{"compound": "TiNb4Rh5", "space_group": "P4/mmm, No. 123", "method": "r2SCAN meta-GGA", "volume per atom [Å³ per atom]": 15.4}
{"compound": "Fe3Ni3Si2", "space_group": "Pmmm", "method": "r2SCAN meta-GGA", "volume per atom [Å³ per atom]": 11.0}
{"compound": "CsK2Cu2Cl7", "space_group": "I4/mmm, No. 139", "method": "r2SCAN+rVV10", "volume per atom [Å³ per atom]": 24.5}
{"compound": "Ni7Ir3Si4", "space_group": "C2/m, No. 12", "method": "r2SCAN meta-GGA", "volume per atom [Å³ per atom]": 11.6}
{"compound": "BaHgGa2Cl8", "space_group": "R-3, No. 148", "method": "r2SCAN+rVV10", "volume per atom [Å³ per atom]": 29.4}
{"compound": "Sc3Mg3Co", "space_group": "Fd-3m", "method": "r2SCAN meta-GGA", "volume per atom [Å³ per atom]": 21.7}
{"compound": "Fe2CrGe", "space_group": "F-43m, No. 216", "method": "r2SCAN meta-GGA", "volume per atom [Å³ per atom]": 12.5}
{"compound": "Sc3Au2Ga4", "space_group": "C2/m, No. 12", "method": "r2SCAN meta-GGA", "volume per atom [Å³ per atom]": 18.2}
{"compound": "MnTaO3F", "space_group": "P-1, No. 2", "method": "r2SCAN+U", "volume per atom [Å³ per atom]": 12.9}
{"compound": "Li2AgVSe4", "space_group": "I-4, No. 82", "method": "r2SCAN meta-GGA", "volume per atom [Å³ per atom]": 24.4}
{"compound": "LaY2Mg9", "space_group": "R-3m, No. 166", "method": "r2SCAN meta-GGA", "volume per atom [Å³ per atom]": 26.1}
{"compound": "GePTe", "space_group": "Pnna, No. 52", "method": "r2SCAN+rVV10", "volume per atom [Å³ per atom]": 28.9}